DFT results

[DFT-LDA] TiNiAl (Amm2), +3% uniaxial strain along [010], other dimensions held: mean nearest-neighbour (NN) spacing = 2.456 Å, min. Ni–1NN distance = 2.350 Å, largest Ni–ligand distance in the first coordination shell = 2.871 Å
[DFT (PBEsol)] AuCuPd (No. 10), +2.4% shear, axes [100] and [010]: mean nearest-neighbour (NN) spacing = 2.584 Å, min. Au–1NN distance = 2.672 Å, largest Au–ligand distance in the first coordination shell = 2.899 Å
[DFT (PBEsol)] Ta3CN2 (Amm2), -3.6% biaxial strain in the (001) plane, other dimensions held: mean nearest-neighbour (NN) spacing = 2.046 Å, min. C–1NN distance = 2.050 Å, largest C–ligand distance in the first coordination shell = 2.111 Å
[DFT (PBEsol)] CrGaO₃ (No. 155), (0001)-plane biaxial strain: +2.25%, cell clamped out of plane: mean nearest-neighbour (NN) spacing = 1.982 Å, min. O–1NN distance = 1.974 Å, largest O–ligand distance in the first coordination shell = 2.089 Å